DFT results

NiCl adsorbed on Ni-terminated δ-Ni$_2$Si(100) (axes b < a < c); rev-vdW-DF2; shortest Ni–Si bond length between adsorbate and surface 2.25 Å; nearest-neighbor distance from adsorbate Ni to surface Ni 2.45 Å; shortest Cl–Ni bond length between adsorbate and surface 2.43 Å; Ni–Cl bond length in the adsorbate 2.21 Å